{"compound": "2H-WTe2", "space_group": "P63/mmc", "system": "+1.6% uniaxial strain along [0001]", "method": "rVV10", "lowest zone-center optical phonon frequency (negative if imaginary) [cm⁻¹]": 18.57}